First-principles data

* K2PbH2S3 (space group Cm): r2SCAN+rVV10 net magnetic moment μ 0.0 μB per atom
* vacancy-ordered double perovskite Cs2TeBr6 (space group Fm-3m): r2SCAN+rVV10 net magnetic moment μ 0.0 μB per atom
* Ra2Pt (space group R-3m): DFT-r2SCAN net magnetic moment μ 0.0 μB per atom
* CdBrCl (space group Pnma): r2SCAN+D4 net magnetic moment μ 0.0 μB per atom
* LaFe2Ge2 (space group I4/mmm): r2SCAN+rVV10 net magnetic moment μ 1.1 μB per atom
* LiCuH3 (space group Pm-3m): DFT-r2SCAN net magnetic moment μ 0.0 μB per atom
* beryllium chloride (space group P-4m2): r2SCAN+rVV10 net magnetic moment μ 0.0 μB per atom
* YCuAsI (space group P-3m1): DFT-r2SCAN net magnetic moment μ 0.0 μB per atom
* Cs6HgSe4 (space group P63mc): r2SCAN+rVV10 net magnetic moment μ 0.0 μB per atom
* La2Pd2O5 (space group P42/m): DFT-r2SCAN net magnetic moment μ 0.0 μB per atom
* NaLa2Zn5Br2 (space group R-3m): DFT-r2SCAN net magnetic moment μ 0.0 μB per atom
* La2Ir2Br (space group P-6m2): r2SCAN+rVV10 net magnetic moment μ 0.0 μB per atom
* CsKMg2F6 (space group P4/mmm): DFT-r2SCAN net magnetic moment μ 0.0 μB per atom
* rock-salt SnS (space group Fm-3m): r2SCAN+rVV10 net magnetic moment μ 0.0 μB per atom
* Ta2MoH2 (space group C2/m): DFT-r2SCAN net magnetic moment μ 0.0 μB per atom
* NaScAl6 (space group Fm-3m): DFT-PBEsol net magnetic moment μ 0.0 μB per atom
* Mn4Se3S (space group P-6m2): r2SCAN+rVV10 net magnetic moment μ 0.0 μB per atom
* LiAl(CN2)2 (space group C2/m): DFT (LDA) net magnetic moment μ 0.0 μB per atom
* Hg3OI (space group P-1): r2SCAN+rVV10 net magnetic moment μ 0.0 μB per atom
* Sr2Ir5B4 (space group Fmmm): DFT-r2SCAN net magnetic moment μ 0.0 μB per atom
* LaAu3 (space group Fm-3m): DFT-r2SCAN net magnetic moment μ 0.0 μB per atom
* Mg2ZnP2 (space group P2/m): DFT-r2SCAN net magnetic moment μ 0.0 μB per atom
* PdPt3 (space group Pm-3n): DFT-PBE net magnetic moment μ 0.0 μB per atom
* Rb2NaAs (space group P63/mmc): DFT-r2SCAN net magnetic moment μ 0.0 μB per atom
* NaSrAg2As2 (space group P-3m1): DFT-r2SCAN net magnetic moment μ 0.0 μB per atom
* SrSnSeS (space group I-4m2): vdW-DF3-opt2 net magnetic moment μ 0.0 μB per atom
* Zr3Nb2Ge3B (space group Cmc21): DFT-r2SCAN net magnetic moment μ 0.0 μB per atom
* Li4Ni3FeO8 (space group P-1): r2SCANh net magnetic moment μ 0.0 μB per atom
* K2Na2Ag2Se3 (space group I4mm): DFT-HSE06 net magnetic moment μ 0.0 μB per atom
* Tm2PdSi3 (space group P6/mmm): DFT-r2SCAN (remark: 4f moments left out) net magnetic moment μ 0.0 μB per atom
* LiNi2FeO4 (space group Cmmm): r2SCAN+U net magnetic moment μ 0.6 μB per atom
* LiTaO2F2 (space group I-4m2): r2SCAN+rVV10 net magnetic moment μ 0.0 μB per atom